First-principles data

GeO₆Ti₂ in C2/c, monoclinic, Fe substituting for Ge (Fe_{Ge}), 1 in 4 / HSE06 (remark: doubtful: it includes the strain energy of another functional's geometry) / energy of substitution: 2.63 eV
4H-SZn, Co substituting for Zn (Co_{Zn}) (site 2 of 2), 1 in 16 / r2SCAN / energy of substitution: 1.06 eV
Hf₃SSe₉Zr₂ in P3m1, trigonal, Cl substituting for Se (Cl_{Se}) (site 1 of 9), 1 in 36 / PET-OMat-S (machine-learned potential) (remark: doubtful: it includes the strain energy of another functional's geometry) / energy of substitution: -0.83 eV
LiNbO3-type GeO₃Zn, Rh substituting for Zn (Rh_{Zn}), 1 in 8 / N12 (remark: doubtful: it includes the strain energy of another functional's geometry) / energy of substitution: 3.58 eV
Al₂As₃In₄P₃ in Pmm2, orthorhombic, Sn substituting for P (Sn_{P}) (site 2 of 3), 1 in 6 / r2SCAN+D3(BJ)+SOC / energy of substitution: 2.20 eV
1T-HfTe₂ in P3̄m1, trigonal, S substituting for Te (S_{Te}), 1 in 18 / SCAN+rVV10 / energy of substitution: -1.35 eV
Ni₂OTi₄ in Fd3̄m, cubic, S substituting for O (S_{O}), 1 in 4 / HSE06 (remark: doubtful) / energy of substitution: 3.85 eV
Cd₂Cs₃Pb₂Rb in Pm, monoclinic, Sn substituting for Pb (Sn_{Pb}) (site 2 of 2), 1 in 8 / r2SCAN+rVV10 / energy of substitution: -0.11 eV
AlNbRu₂ in Fm3̄m, cubic, Bi substituting for Nb (Bi_{Nb}), 1 in 8 / r2SCAN / energy of substitution: 3.08 eV
chalcostibite CuS₂Sb, Ti substituting for Cu (Ti_{Cu}), 1 in 8 / LDA (remark: doubtful: it includes the strain energy of another functional's geometry) / energy of substitution: -0.91 eV
SbScSe₃, Ge substituting for Sb (Ge_{Sb}) in a sheet, 1 in 4 / r2SCAN / energy of substitution: 0.46 eV
BNiRh₂Y in P2/m, monoclinic, O substituting for B (O_{B}), 1 in 6 / HSE06 / energy of substitution: 2.14 eV
InPSZn in R3m, rhombohedral, Cd substituting for Zn (Cd_{Zn}), 1 in 7 / HSE06 (remark: doubtful: it includes the strain energy of another functional's geometry) / energy of substitution: 0.16 eV
Al₆IrLa in P4/mmm, tetragonal, Ba substituting for La (Ba_{La}), 1 in 4 / mBEEF (remark: doubtful: it includes the strain energy of another functional's geometry) / energy of substitution: 1.19 eV
Cu₃GaSr₄ in Pmm2, orthorhombic, Pt substituting for Cu (Pt_{Cu}) (site 2 of 3), 1 in 12 / r2SCAN / energy of substitution: -2.05 eV
MgZn7O8 in C2/m, Ni substituting for Zn (site 1 of 4), 1 in 21 / HSE06 / energy of substitution: -0.12 eV